Computed values

Formula; Space group; Case; Functional; Remark; Vacuum work function [eV]
Ag4Cu3; I4mm; (1 0 0) face, 4.2 Å film; r2SCAN+SOC; doubtful; 4.16